First-principles data

At the r2SCAN on HSE06 geometries level, the N_O–Ta_Zr complex in monoclinic ZrO2 (charge -1, spin 1/2, on the O site with 4 Zr at a mean 2.21 Å, about C1 symmetry, nucleus: Zr with 7 O at 2.05 to 2.29 Å, 3.48 Å from the atom with the most spin) (remark: hardly checked against measurements for such a metal; the isotropic part lacks core polarization; in a test radical the isotropic part was over 25% off the all-electron value) shows a b(⁹¹Zr) (axial hf coupling, A∥ = a + 2b) of 0.55 MHz.